First-principles data

Compound  System  Functional  Result
second saddle point on the path by which water, aided by HF, cleaves the Si–N bond of the silicon nitride model compound Si(NH₂)₃-N(SiH₃)₂ in aqueous solution  3 further explicit waters, etchant at 1 mol/L, associative path; at this point: 2 H transfers  B3LYP-D4/C-PCM  Si-N distance (bond to the leaving group) 1.770 Å; magnitude of the imaginary frequency 701 cm-1
the first intermediate in the aqueous cleavage of the Si-N bond of Si(OH)3-N(SiH3)2 (a cluster model of silicon nitride) by HF2⁻  3 further explicit waters, etchant at 1 mol/L, associative path; at this point: adduct  B3LYP-D4/C-PCM  Si-N distance (bond to the leaving group) 1.757 Å; Si-F distance (new bond) 1.762 Å; angle between the new bond and the bond to the leaving group 90 degrees
first intermediate in the aqueous cleavage of the Si-N bond of Si(OPO(OH)2)(OH)2-NHSiH3 (a cluster model of nitride in phosphoric acid) by acid hydrolysis with H3O⁺  3 further explicit waters, etchant at 1 mol/L, associative path; at this point: adduct  B3LYP-D4/C-PCM  Si-N distance (bond to the leaving group) 1.920 Å
fifth intermediate in the aqueous cleavage of the Si-N bond of Si(NH2)2(OH)-NHSiH3 (a cluster model of silicon nitride) by H2F3⁻  3 further explicit waters, etchant at 1 mol/L, associative path; at this point: adduct  B3LYP-D4/C-PCM  Si-N distance (bond to the leaving group) 1.995 Å
intermediate in the aqueous cleavage of the Si-N bond of SiH3-NHSiH3 (a cluster model of hydrogen-rich nitride or polysilazane) by HF2⁻  3 further explicit waters, etchant at 1 mol/L, associative path; at this point: adduct  B3LYP-D4/C-PCM  Si-N distance (bond to the leaving group) 2.142 Å; Si-F distance (new bond) 1.716 Å; angle between the new bond and the bond to the leaving group 179 degrees
the second intermediate in the aqueous cleavage of the Si-N bond of Si(SiH3)(NH2)2-NHSiH3 (a cluster model of silicon-rich nitride) by H3PO4  3 further explicit waters, etchant at 1 mol/L, associative path; at this point: adduct  B3LYP-D4/C-PCM  Si-N distance (bond to the leaving group) 1.734 Å; Si-O distance (new bond) 1.827 Å; angle between the new bond and the bond to the leaving group 90 degrees
the third intermediate in the aqueous cleavage of the Si-N bond of Si(OSiH3)2(NH2)-NHSiH3 (a cluster model of silicon oxynitride) by water (helped by H3PO4)  3 further explicit waters, etchant at 1 mol/L, associative path; at this point: adduct  B3LYP-D4/C-PCM  Si-N distance (bond to the leaving group) 1.944 Å
second transition state in the aqueous cleavage of the Si-N bond of Si(OH)3-N(SiH3)2 (a cluster model of silicon nitride) by HO2⁻ (keeping its O-O bond)  3 further explicit waters, etchant at 1 mol/L, associative path; at this point: H transfer  B3LYP-D4/C-PCM  Si-N distance (bond to the leaving group) 1.994 Å; magnitude of the imaginary frequency 848 cm-1